DFT results

wurtzite Zn$_{0.67}$Mg$_{0.33}$O with yttrium substituted on 12.5% of cation sites and a compensating cation-vacancy concentration of 6.25% of cation sites, zero stress, one Zn$_{23}$Mg$_{16}$Y$_6$O$_{48}$ special quasirandom structure (SQS)
functional: r2SCAN+rVV10
Bader charge of Zn (average): 1.27 e
Bader charge of Mg (average): 1.74 e
Bader charge of Y (average): 2.18 e
Bader charge of O (average): -1.46 e

rock-salt ZnO doped with 4.17 at.% Ca (cation basis), zero stress, one Zn$_{46}$Ca$_2$O$_{48}$ special quasirandom structure (SQS)
functional: r2SCAN+rVV10
Bader charge of Zn (average): 1.33 e
Bader charge of Ca (average): 1.52 e
Bader charge of O (average): -1.34 e

wurtzite ZnO with Ti on 2.08% of the cation sites and compensating vacancies on 2.08% of the cation sites, stress-free, one quasi-random Zn46TiO48 cell
functional: r2SCAN+rVV10
Bader charge of Zn (average): 1.29 e
Bader charge of Ti (average): 2.22 e
Bader charge of O (average): -1.28 e

rock-salt ZnO doped with 4.17 at.% Mg (cation basis), zero stress, one Zn$_{46}$Mg$_2$O$_{48}$ special quasirandom structure (SQS)
functional: r2SCAN+rVV10
Bader charge of Zn (average): 1.34 e
Bader charge of Mg (average): 1.75 e
Bader charge of O (average): -1.35 e

zinc blende ZnO with Be on 25% of the cation sites, stress-free, one quasi-random Zn36Be12O48 cell
functional: r2SCAN+rVV10
Bader charge of Zn (average): 1.28 e
Bader charge of Be (average): 1.76 e
Bader charge of O (average): -1.40 e

monoclinic (P21/c) Hf0.5Zr0.5O2 with Zn on 9.38% of the cation sites and compensating vacancies on 4.69% of the O sites, stress-free, one quasi-random Zr15Hf14Zn3O61 cell
functional: r2SCAN+rVV10
Bader charge of Zn (average): 1.37 e
Bader charge of Hf (average): 2.71 e
Bader charge of Zr (average): 2.68 e
Bader charge of O (average): -1.35 e

zinc blende ZnO doped with Sc on 4.17% of cation sites, charge-compensated by cation vacancies on 2.08% of cation sites, zero stress, one Zn$_{45}$Sc$_2$O$_{48}$ special quasirandom structure (SQS)
functional: r2SCAN+rVV10
Bader charge of Zn (average): 1.28 e
Bader charge of Sc (average): 2.01 e
Bader charge of O (average): -1.28 e

Hf$_{0.5}$Zr$_{0.5}$O$_2$:Zn (Pca2₁, 3.12% cation-site substitution, 1.56% of O sites vacant for charge balance), (111) film, -2% biaxial strain, one Zr$_{16}$Hf$_{15}$ZnO$_{63}$ SQS
functional: r2SCAN+rVV10
Bader charge of Zn (average): 1.37 e
Bader charge of Hf (average): 2.72 e
Bader charge of Zr (average): 2.69 e
Bader charge of O (average): -1.35 e

wz-ZnO with a cation-site Mn concentration of 8.33%, zero stress, one Zn$_{44}$Mn$_4$O$_{48}$ special quasirandom structure (SQS)
functional: r2SCAN+rVV10
Bader charge of Zn (average): 1.29 e
Bader charge of Mn (average): 1.43 e
Bader charge of O (average): -1.30 e

rock-salt ZnO doped with 16.7 at.% Mg (cation basis), zero stress, one Zn$_{40}$Mg$_8$O$_{48}$ special quasirandom structure (SQS)
functional: r2SCAN+rVV10
Bader charge of Zn (average): 1.33 e
Bader charge of Mg (average): 1.75 e
Bader charge of O (average): -1.40 e

rock salt ZnO, fully relaxed cell
functional: r2SCAN+rVV10
Bader charge of Zn (average): 1.34 e
Bader charge of O (average): -1.34 e